At the PBEsol (partly with r2SCAN force constants) + T-matrix and Boltzmann transport level, the Mn$_{Si}$ defect in 3C-SiC [F$\bar{4}$3m] (charge state +1, 2 unpaired electrons, free-carrier scattering neglected, defect concentration 1 × 10²⁰ cm⁻³) (remark: the same calculation in r2SCAN missed its lab check on dopants that give free carriers; leaves out scattering by the defect's spin or reorientation; may not be converged in the phonon mesh; from a small supercell, whose images affect the defect strongly) shows a κ$_{lat}$ at room temperature with the defects modeled as pure mass disorder of 310 W/(m K).